First-principles data

crystal	case	theory	remark	average interatomic distance in the bonds that stretch [Å]
amorphous SiO2 with 4.1 OH/nm²	band of the Si-O stretch of OH bonded to Si (the lower in wavenumber of 2 such; one mode per cell) at the reacting site before the step O-H* + O-SiH3* → (O)2SiH2* + H2 (earlier: SiH3(NiPr2) binds at O-H and loses NiPr2 as HNiPr2), lateral cell size 1.5 nm²	rev-vdW-DF2	one small patch, and a learned potential made the glass	1.642